Calculated properties

With PBEsol, we obtain for a Pt2MnSc(100) slab in I4/mmm (film 8.2 angstroms in thickness) an electronic density of states near the Fermi level (within about 0.2 eV) of 0.703 states/eV per atom, a spin polarization near the Fermi level of -16.43 % and a highest spin moment of any atom of 4.166 μB.

Calculations on the (11-20) surface of Ta4AuC2As in P-6m2 (8.1 Å film) with r2SCAN yield an electronic density of states near the Fermi level (within about 0.2 eV) of 0.534 states/eV per atom.

With WC, we obtain for a (10-10)-oriented slab of AlK2F6 (~10 Å thick, indexed on the ordered crystal's axes, outermost K replaced by Na) an electronic density of states near the Fermi level (within about 0.2 eV) of 1.483 states/eV per atom.

With r2SCAN+D3(BJ)-ATM, we obtain for a Ga6VTi5(001) slab in Immm (film 17.5 angstroms in thickness) an electronic density of states near the Fermi level (within about 0.2 eV) of 0.641 states/eV per atom.

With PBEsol, we obtain for an Al2CuCo3(11-20) slab in P3m1 (film 5.2 angstroms in thickness) an electronic density of states near the Fermi level (within about 0.2 eV) of 0.969 states/eV per atom, a spin polarization near the Fermi level of -54.64 % and a highest spin moment of any atom of 1.489 μB.

Calculations on a MnCrV4(110) slab in P4/mmm (film 4.1 angstroms in thickness) with HSE06 yield an electronic density of states near the Fermi level (within about 0.2 eV) of 0.968 states/eV per atom.

With r2SCAN+SOC, we obtain for AlRu3Sc2 in Cmmm an electronic density of states near the Fermi level (within about 0.2 eV) of 0.788 states/eV per atom.

Calculations on the (11-20) surface of Zr2B in R3m (6.3 Å film) with HSE06 (remark: doubtful: the cells may differ in a second way, such as a distortion that only some of them made, so their differences needn't come from the stated change) yield an electronic density of states near the Fermi level (within about 0.2 eV) of 0.655 states/eV per atom.

Calculations on a WTi2(110) slab in I4/mmm (film 11.3 angstroms in thickness) with PBEsol yield an electronic density of states near the Fermi level (within about 0.2 eV) of 1.692 states/eV per atom.

With r2SCAN, we obtain for an Al4NiPtRu2(110) slab in P4mm (film 8.5 angstroms in thickness) (remark: doubtful) an electronic density of states near the Fermi level (within about 0.2 eV) of 0.421 states/eV per atom.

Calculations on a Zn5Zr4Ca(101) slab in P4/mmm (film 13.2 angstroms in thickness) with PBEsol yield an electronic density of states near the Fermi level (within about 0.2 eV) of 0.863 states/eV per atom.

Calculations on the (100) surface of SrMg2Ag4 in I4/mmm (14.3 Å film) with PBEsol yield an electronic density of states near the Fermi level (within about 0.2 eV) of 0.457 states/eV per atom.

Calculations on InCuLu in P-62m with HSE06 (remark: doubtful) yield an electronic density of states near the Fermi level (within about 0.2 eV) of 0.310 states/eV per atom.

With HSE06, we obtain for a PtSr2Ba3(100) slab in Immm (film 8.8 angstroms in thickness) an electronic density of states near the Fermi level (within about 0.2 eV) of 0.778 states/eV per atom.

Calculations on a CrP4(001) slab in C2/c (film 5.3 angstroms in thickness) with PBEsol yield an electronic density of states near the Fermi level (within about 0.2 eV) of 0.588 states/eV per atom.

With optB86b-vdW, we obtain for an InPt2Pu2(100) slab in P4/mbm (film 7.6 angstroms in thickness) (remark: not the ground state) an electronic density of states near the Fermi level (within about 0.2 eV) of 3.098 states/eV per atom, a spin polarization near the Fermi level of 82.22 % and a highest spin moment of any atom of 5.366 μB.

Calculations on an Ag3Au2(001) slab in C2/m (film 4.5 angstroms in thickness) with HSE06 yield an electronic density of states near the Fermi level (within about 0.2 eV) of 0.193 states/eV per atom.

With PBEsol, we obtain for the (010) surface of USi in Pnma (3.5 Å film) an electronic density of states near the Fermi level (within about 0.2 eV) of 1.954 states/eV per atom and a spin polarization near the Fermi level of 66.90 %.

With WC, we obtain for a Pd2CaPAs(100) slab in I4mm (film 8.4 angstroms in thickness) an electronic density of states near the Fermi level (within about 0.2 eV) of 0.392 states/eV per atom.

With PBEsol, we obtain for a Co4LaCaP4(101) slab in P4/mmm (film 10.6 angstroms in thickness) an electronic density of states near the Fermi level (within about 0.2 eV) of 0.672 states/eV per atom and a highest spin moment of any atom of 0.000 μB.

Calculations on the (100) surface of YPd2Zn4 in P42/mnm (7.3 Å film) with HISS (remark: doubtful) yield an electronic density of states near the Fermi level (within about 0.2 eV) of 0.460 states/eV per atom.

Calculations on the (010) surface of CaMg3Zn in P21/m (8.5 Å film) with r2SCAN+D3(BJ) (remark: doubtful) yield an electronic density of states near the Fermi level (within about 0.2 eV) of 0.453 states/eV per atom.

Calculations on Au3Mn in P63/mmc with r2SCAN (remark: not the ground state) yield an electronic density of states near the Fermi level (within about 0.2 eV) of 0.359 states/eV per atom, a spin polarization near the Fermi level of -18.81 % and a highest spin moment of any atom of 4.447 μB.

Calculations on a Ga4Co3(0001) slab in R-3m (film 19.2 angstroms in thickness) with PBEsol yield an electronic density of states near the Fermi level (within about 0.2 eV) of 0.691 states/eV per atom.